formula & space group & system & method & remark & result \\
\hline
Cu3AsSeS3 & Cm & (0 0 1) surface, terminated by half a plane of SeS, with 2 Cu beneath and, on the other side, terminated by half a plane of SeS, with CuAs beneath & r2SCAN meta-GGA & - & mean surface energy 0.49 J/m²; mean tensile surface stress averaged over directions 0.6 N/m \\
SrGeTeO6 & P312 & Te(i) center & HSE06 hybrid DFT & - & transition level above valence band (+1/0) 3.69 eV; transition level below conduction band (+1/0) 1.44 eV \\
BiAl2Se4 & P4/nnc & I(Se) center, at the defect's most favorable μ limit & r2SCAN+rVV10 with HSE06 band edges & - & formation energy with Fermi level in mid gap 1.01 eV \\
Sc2CrC3 & Pbam & (1 3 1) surface, C-terminated, with CrC2 beneath & r2SCAN meta-GGA & - & surface energy 1.9 J/m2 \\
InGeTe3 & R-3 & (10-17) surface, ending in Te over Te (out of GeTe), Ge (out of GeTe), In, Te and Te & r2SCAN+rVV10 & - & tensile surface stress averaged over directions 0.3 N/m \\
Co2Ni3Cu & P4/mmm & (1 0 1) surface, CoNi-terminated, with NiCu beneath & r2SCAN meta-GGA & - & work function 4.5 eV \\
C & Fd-3m & Fe(i) center & HSE06 hybrid DFT & further charges may be stable & zero phonon line (hole capture at charge -1) 3.60 eV; relaxation energy (hole capture at charge -1) 0.12 eV; mean phonon energy (hole capture at charge -1) 91 meV; lower bound on the Huang Rhys factor (hole capture at charge -1) 1.3; classical barrier to nonradiative capture (hole capture at charge -1) 25.52 eV; emission peak if radiative (hole capture at charge -1) 3.49 eV \\
sarcopside-type Ni3(PO4)2 & P21/c & V(P)^{0} center, P-rich & r2SCAN+U & - & formation energy 12.0 eV \\
SrCuTeF & P4/nmm & (102) surface, ending in CuF over Te, from the bulk band edges & r2SCAN meta-GGA & - & ionization energy 3.8 eV \\
CdGe0.875Si0.125As2 & I-42d & statistically disordered mixed crystal & r2SCAN+rVV10 & - & formation energy -0.1 eV/atom \\
ZrCoBi & F-43m & Co vacancy, in the growth that favours it most & r2SCAN with HSE06 band edges & - & formation energy with Fermi level in mid gap 0.52 eV \\
L10 NiPt & P4/mmm & dilute Sr solute & r2SCAN meta-GGA & it replaces Ni & heat of solution at saturation 3.96 eV; change of volume 17.9 Å³ per solute atom \\